Q: What does r2SCAN give for Ag2MnV2Se6 (space group C2/m, No. 12)?
A: The calculated Eg (insulating spin channel) is 1.20 eV.

Task: estimate the r²SCAN+U result for CaMnSbO6 (space group P-31c, No. 163).
Answer: calculated Eg (insulating spin channel) 3.61 eV

Q: What does r2SCAN give for NiMnNp2S5 (space group Cmc21, No. 36)?
A: The calculated Eg (insulating spin channel) is 0.52 eV.

Task: estimate the r²SCAN+U result for KNi(CO3)2 (space group R-3).
Answer: calculated Eg (insulating spin channel) 4.14 eV

Task: estimate the r²SCAN+rVV10 result for Sc13Os3Br16 (space group Pnnm, No. 58).
Answer: calculated Eg (insulating spin channel) 0.78 eV

Task: estimate the r²SCAN+rVV10 result for CsMnUS4 (space group P21/m, No. 11).
Answer: calculated Eg (insulating spin channel) 2.23 eV

Q: What does r2SCAN give for VCrMnGe (space group F-43m, No. 216)?
A: The calculated Eg (insulating spin channel) is 0.70 eV.

Task: estimate the r2SCAN result for K2Hg2F7 (space group Cmmm).
Answer: calculated Eg (insulating spin channel) 3.25 eV

Task: estimate the r2SCAN result for Ag6RhF12 (space group R-3, No. 148).
Answer: calculated Eg (insulating spin channel) 2.49 eV

Task: estimate the r²SCAN+U result for Ce2U3O10 (space group P-1, No. 2).
Answer: calculated Eg (insulating spin channel) 3.67 eV

Q: What does r2SCAN give for Rb3AgCd2F9 (space group P-3m1, No. 164)?
A: The calculated Eg (insulating spin channel) is 3.52 eV.

Q: What does r²SCAN+U give for BaSrCeFeO6 (space group F-43m, No. 216)?
A: The calculated Eg (insulating spin channel) is 2.66 eV.

Q: What does r²SCAN+rVV10 give for Cs3CrSe2S2 (space group Fmm2, No. 42)?
A: The calculated Eg (insulating spin channel) is 1.92 eV.

Task: estimate the r²SCAN+U+rVV10 result for NiIrCl6 (space group P-31c).
Answer: calculated Eg (insulating spin channel) 2.68 eV

Task: estimate the r2SCAN result for Na2CeCrSe4 (space group P2/m, No. 10).
Answer: calculated Eg (insulating spin channel) 2.21 eV

Task: estimate the r²SCAN+U result for CoTiRuO6 (space group P-31c, No. 163).
Answer: calculated Eg (insulating spin channel) 0.86 eV

Task: estimate the r2SCAN result for Rb6SiF12 (space group R-3).
Answer: calculated Eg (insulating spin channel) 7.27 eV

Task: estimate the r2SCAN result for Ra2EuMoO6 (space group Fm-3m).
Answer: calculated Eg (insulating spin channel) 2.87 eV

Task: estimate the r²SCAN+rVV10 result for Mn2Se3 (space group R-3m, No. 166).
Answer: calculated Eg (insulating spin channel) 1.20 eV

Q: What does r²SCAN+U give for Ba4MnTa3O12 (space group Im-3m, No. 229)?
A: The calculated Eg (insulating spin channel) is 1.69 eV.

Q: What does r²SCAN+U give for Sr2NiO3F (space group I4mm, No. 107)?
A: The calculated Eg (insulating spin channel) is 2.07 eV.

Task: estimate the r2SCAN result for AlAm3O5 (space group I4/mcm, No. 140).
Answer: calculated Eg (insulating spin channel) 5.27 eV

Q: What does r²SCAN+U give for CoMn7(PO4)12 (space group P1, No. 1)?
A: The calculated Eg (insulating spin channel) is 2.23 eV.

Task: estimate the r2SCAN result for Rb2Np3IrO12 (space group R-3m, No. 166).
Answer: calculated Eg (insulating spin channel) 1.12 eV